formula	space group	system	theory	Seebeck coefficient at 900 K (doping 1e+18 per cm³) [μV/K]	Seebeck coefficient at 900 K (doping 1e+19 per cm³) [μV/K]	Seebeck coefficient at 900 K (doping 1e+20 per cm³) [μV/K]	Seebeck coefficient at 900 K (doping 1e+21 per cm³) [μV/K]
Li5GaS4	P21/m	holes	r²SCAN + SOC	693	495	302	143